Within r²SCAN+D3(BJ), monoclinic ordered Mg0.5Cd0.5Sn2O3 [Pm] is found to have a shortest distance from Mg to its first shell of neighbours of 1.937 Å and a longest distance from Mg to its first shell of neighbours of 2.031 Å.